Crystal, Space group, Method, Remark, Result
Ga2Se3S2, "Cm, No. 8", r2SCAN, doubtful, hole mass (harmonic mean over directions) 0.845 m_e
Y2ScGaO6, "R-3, No. 148", B1WC, -, onset of strong absorption (10 per μm) 6.504 eV; reflectance at 589 nm 11.35 %; refractive index at 589 nm 2.016; extinction coefficient at 589 nm 0.000; refractive index at 193 nm 2.826; extinction coefficient at 193 nm 0.081
Sr2CoZnO2Te2, "P3m1, No. 156", mBEEF, -, net moment 0.4 μB per atom
Fe2AuNi4, "Imm2, No. 44", EAM (force field), -, lowest optical phonon at the zone centre (negative if imaginary) 51.53 cm⁻¹